DD-PBE0 on HSE06 geometries run on wurtzite gallium(III) nitride, (Fe_Ga + Hᵢ) complex, charge +1, spin 5/2, about C3v symmetry, nucleus: Ga with 4 N at 1.93 to 2.08 Å, 4.29 Å from the atom with the most spin (remark: the isotropic part lacks core polarization) finished: gallium-69 contact hyperfine constant = 12.7 MHz, anisotropic part (A∥ − a_iso)/2 of the ⁶⁹Ga hyperfine interaction = 2.24 MHz